At the r2SCAN0+SOC level, LuIn8As9 [R3m] (far pair) shows a computed width of the largest electronic gap close to EF of 1.516 eV and a computed HOMO-LUMO gap of 1.516 eV.

At the HSE level, A15 Ti₃Au shows a density of states within about 0.4 eV of the Fermi energy of 0.654 states/eV per atom.

According to DD-r2SCANH, Ga4SeS3 [P-6m2] has a computed width of the largest electronic gap close to EF of 2.545 eV and a computed HOMO-LUMO gap of 2.545 eV.

At the GGA-PBEsol level, rhombohedral Pt₃Te₂Se [R32] (remark: doubtful: the cell and its end members may not have kept one structure) shows a ΔH_mix relative to PtTe (P63/mmc) and PtSe (P63/mmc) of 5.079 meV per atom.

According to GGA-PBEsol, Cl incorporated on the O sublattice in spinel GeCu₂O₄ (substituted fraction x = 1/16) (remark: doubtful: it relaxed to a cell whose proportions differ from the given one's by over 8%) has a total spin moment ms of the cell of 0.059 μB and a highest spin moment of any atom of 0.516 μB.

According to GGA-PBEsol, a neutral Hf vacancy in Hf2Fe7 [C2/m] (36-atom cell) has a density of states within about 0.4 eV of the Fermi energy of 1.035 states/eV per atom, a spin polarization near the Fermi level of -10.54 %, a total spin moment ms of the cell of 51.55 μB and a highest spin moment of any atom of 2.201 μB.

According to r²SCAN, the neutral Fe vacancy (site 3 of 3) in trigonal HfTaFe₄ [P-3m1] (simulation box of 36 atoms) has a density of states within about 0.4 eV of the Fermi energy of 0.713 states/eV per atom, a spin polarization near the Fermi level of 11.71 %, a total spin moment ms of the cell of 44.59 μB and a highest spin moment of any atom of 2.652 μB.

According to r2SCAN+D3(BJ)-ATM, a neutral F vacancy (site 1 of 3) in a sheet of MgSb2F8 (33-atom cell) has a total spin moment ms of the cell of 1 μB and a highest spin moment of any atom of 0.166 μB.

According to TASK, a tetragonal NbIr₈(110) slab [I4/mmm] (film thickness 17.4 Å) has a work function φ of 4.92 eV.

According to HSE, Au3Ag3Ga [P63/m] has a density of states within about 0.4 eV of the Fermi energy of 0.227 states/eV per atom.

According to GGA-PBEsol, orthorhombic Rb₃TaS₂Se₂ [Fmm2] has a ΔEf of -1.17 eV atom⁻¹.

According to HSE, calcite-type iron borate has a computed width of the largest electronic gap close to EF of 3.593 eV, a computed HOMO-LUMO gap of 3.593 eV and a highest spin moment of any atom of 4.244 μB. As measured, it has an ordered moment of 4.7 μB (for Fe, 77 K).

According to PET-MAD-S 1.6 (machine-learned potential), trigonal Ca₂Pd₆Sn [P-3m1] has a ΔEf of -0.61 eV atom⁻¹.

At the HSE level, vanadium incorporated on the Nb sublattice in orthorhombic Ti₃NbGe₈ [C222] (substituted fraction x = 1/4) shows a density of states within about 0.4 eV of the Fermi energy of 0.242 states/eV per atom.

According to BEEF-vdW, rhombohedral Ta₂Fe₃Co [R-3m] has a density of states within about 0.4 eV of the Fermi energy of 1.289 states/eV per atom, a spin polarization near the Fermi level of -18.74 % and a highest spin moment of any atom of 1.560 μB.

According to GGA-PBEsol, tetragonal Cu₃Zn [I4/mmm] has a density of states within about 0.4 eV of the Fermi energy of 0.278 states/eV per atom.

At the PET-OMat-S (machine-learned potential) level, rhombohedral Ir₂Ni₃ [R-3m] shows a volume of 12.6 Å³ per atom.

At the GGA-PBEsol level, the (001) facet of tetragonal sodium perrhenate (NaReO₄) [I4₁/a] (film thickness 5.8 Å) shows a computed Eg of 3.65 eV.

At the PET-OMat-S (machine-learned potential) level, Pb incorporated on the Ga sublattice (site 4 of 8) in monoclinic ordered GaAs₀.₅Sb₀.₅ [Cm] (substituted fraction x = 1/24) shows an energy of substitution of 1.22 eV.

According to PET-OMAD-S (machine-learned potential), CsPbI2Br [Cmc21] has a bulk modulus B0 of 14 GPa.

According to revTPSS, the neutral Se vacancy in rhombohedral CdZn₅S₃Se₃ [R3] (24-atom supercell, referenced to the pure elements) (remark: doubtful: it includes the strain energy of another functional's geometry) has an E_f of 2.89 eV.

At the LAK level, the neutral Pt vacancy (next to 8 Al and 2 Cu) in tetragonal RuPt₂CuAl₈ [P422] (simulation box of 24 atoms) shows a density of states within about 0.4 eV of the Fermi energy of 0.393 states/eV per atom.

At the HSEsol level, Ga4SiO8 [C2/m] shows a computed Eg (direct) of 4.525 eV.

At the HSE12 level, the (001) surface of Pt2Cu [I4/mmm] (16.7 Å film) shows a work function φ of 5.95 eV.